Simulation summary

According to HSE06 (relaxed in HSE06) + transition-state theory with r²SCAN prefactors, a V_O with two trapped H atoms in a-InGaZnO₄ quenched at 3 K/ps (site mean) (remark: a learned potential made the glass; not checked against measurements; in r2SCAN it would probably ionise first at some sites) has a lg of the lowest-barrier 2 metal–H → H₂ rate in s⁻¹, 0 charge state, 100 °C of -2.8, a lg of the lowest-barrier 2 metal–H → H₂ rate in s⁻¹, 0 charge state, 250 °C of 1.9 and a lg of the lowest-barrier 2 metal–H → H₂ rate in s⁻¹, 0 charge state, 400 °C of 4.5.